First-principles data

At the r2SCAN shifted to the HSE06 gap level, Ho2CuGe4O12 in P-1 shows a refractive index at 589 nm (at 33° from b) of 1.71, a refractive index at 589 nm (at 23° from c) of 1.77 and a refractive index at 589 nm (at 50° from a) of 1.78.

At the r2SCAN shifted to the HSE06 gap level, Cs₂GaH₅ in I4mm shows a refractive index at 589 nm (across c) of 1.82 and a refractive index at 589 nm (along c) of 1.72.